{"compound": "aqueous [Mg(NO3)(H2O)5]⁺", "system": "octahedral, singlet, ligand bound by 1 O; ligand, in any protonation state: nitrate", "method": "B3LYP-D4/C-PCM with no outer waters", "Mg–ligand bond length (O donor) [Å]": 2.116, "r_min(Mg–O_water) [Å]": 2.069, "greatest magnesium–oxygen bond length to an aqua ligand [Å]": 2.088}
{"compound": "aqueous [Mg(HO2)(H2O)5]⁺", "system": "octahedral, singlet, ligand bound by 1 O, protonated at O; ligand, in any protonation state: peroxide", "method": "B3LYP-D4/C-PCM with no outer waters", "Mg–ligand bond length (O donor) [Å]": 2.020, "r_min(Mg–O_water) [Å]": 2.097, "greatest magnesium–oxygen bond length to an aqua ligand [Å]": 2.115}